In experiments on Ga2S3 (α), the band gap is 3.42 eV (77 K, transmission and reflectivity). We ran vdW-DF2 on Ga2S3 (I41md) and found that its theoretical Eg is 1.96 eV. We ran DFT-HSE06 on a slab model of the (10-10) surface of GdPdAl (approximately 12 Å thick, with Y on the outermost Gd sites) and found that its theoretical Eg is 0.00 eV. When a (0 0 1)-oriented AgNO3 surface (P2_12_12, #18) (thickness t = 15.3 Å) is calculated with DFT-HSE06, the theoretical Eg is 4.02 eV. We ran PBEsol+DMFT on a (0 0 1)-oriented Mn5Co6Si surface (Immm, #71) (thickness t = 5.9 Å) and found that its theoretical Eg is 0.00 eV. When a (10-10)-oriented Ti6N2O surface (P-31m, #162) (thickness t = 8.9 Å) is calculated with DFT-HSE06, the theoretical Eg is 0.00 eV. We ran DFT-HSE06 on the (001) surface of SrZrO3 (C2/c) (8.3 Å film) and found that its theoretical Eg is 5.00 eV. We ran DFT-HSE06 on the (010) surface of Ca2Pt2In (C2/c) (5.6 Å film) and found that its theoretical Eg is 0.00 eV. When the (110) surface of Ir2Sn3 (C2/c) (10.3 Å film) is calculated with DFT-r2SCAN, the theoretical Eg is 0.00 eV. We ran r2SCAN-L on YRu2GeSi (I4mm, #107) and found that its theoretical Eg is 0.00 eV. In the lab, bulk BP (zincblende, F-43m) shows a band gap of 2.1 eV (300 K). We ran DFT (LDA) on a (10-10)-oriented wurtzite BP surface (thickness t = 13.8 Å) and found that its theoretical Eg is 0.44 eV. When a (10-10)-oriented HfZr2Co3 surface (P-3m1, #164) (thickness t = 11.5 Å) is calculated with HISS, the theoretical Eg is 0.00 eV. When a (1 0 0)-oriented Nb2CoSi2 surface (C2/m, #12) (thickness t = 8.4 Å) is calculated with DFT-r2SCAN, the theoretical Eg is 0.00 eV. When MgZn5STe4Se (Pm, #6) is calculated with B1WC, the theoretical Eg is 1.83 eV. When a slab model of the (100) surface of SrAg5In (~7 Å thick) is calculated with DFT (LDA), the theoretical Eg is 0.00 eV. When a (1 0 0)-oriented Cd2ZnSeTe2 surface (Cmc2_1, #36) (thickness t = 19.8 Å) is calculated with DFT-HSE06, the theoretical Eg is 2.05 eV. When the (001) surface of YZn2Sn2 (Cmcm) (4.3 Å film) is calculated with DFT-r2SCAN, the theoretical Eg is 0.00 eV. We ran DFT (LDA) on GaAl3As2Sb2 (P3m1, #156) and found that its theoretical Eg is 0.00 eV. We ran DFT-HSE06 on Sc5SiTe4 (I4/m) and found that its theoretical Eg is 0.00 eV. When PbCd3Se2S2 (Pmm2, #25) is calculated with DFT-HSE06, the theoretical Eg is 1.75 eV. We ran DFT-r2SCAN on a (1 1 0)-oriented TaCu2Al surface (P4mm, #99) (thickness t = 4.0 Å) and found that its theoretical Eg is 0.00 eV. We ran DFT-HSE06 on Mg2CaZnO4 (Pmm2, #25) and found that its theoretical Eg is 4.17 eV. We ran DFT-HSE06 on MgVN2 (R-3m, #166) (remark: doubtful) and found that its theoretical Eg is 0.65 eV. We ran LDA (VWN) on a slab model of the (0001) surface of Ca3Mg4Y2 (roughly 10 angstroms thick, using the ordered phase's crystallographic axes, outermost calcium atoms replaced by sodium) and found that its theoretical Eg is 0.00 eV. When a (1 1 0)-oriented Cd2OTe surface (I-42d, #122) (thickness t = 8.2 Å) is calculated with DFT-HSE06, the theoretical Eg is 1.38 eV. When a (0 0 1)-oriented Ti2AlO5 surface (Cmcm, #63) (thickness t = 9.7 Å) is calculated with DFT-HSE06 (remark: doubtful), the theoretical Eg is 0.33 eV. When a slab model of the (100) surface of Ti2In5 (~10 Å thick) is calculated with HSE12s, the theoretical Eg is 0.00 eV. We ran DFT-HSE06 on Li2CaY3S6 (C2/m, #12) and found that its theoretical Eg is 0.00 eV. In the lab, bulk PbCl2 (orthorhombic, Pnma) shows a band gap of 4.88 eV (298 K). When a (0 0 1)-oriented cotunnite PbCl2 surface (thickness t = 5.0 Å) is calculated with evGW0@PBEsol, the theoretical Eg is 5.02 eV. We ran DFT-PBEsol on AgGa2AsSe2 (I-4m2) and found that its theoretical Eg is 0.00 eV. When a (1 0 0)-oriented ordered HgSe0.4Te0.6 surface (I-4m2, #119) (thickness t = 6.8 Å) is calculated with DFT-HSE06, the theoretical Eg is 1.16 eV. We ran WC on CuZnCdInS4 (I-4, #82) and found that its theoretical Eg is 0.49 eV. When TaNb2Si2 (P4/mbm, #127) is calculated with rSCAN, the theoretical Eg is 0.00 eV.